crystal, symmetry, functional, energy of mixing from Nb3Sn and Nb3Pb in the Pm-3n structure [meV/atom]
Nb6SnPb, Pm-3, DFT (PBE), -1.555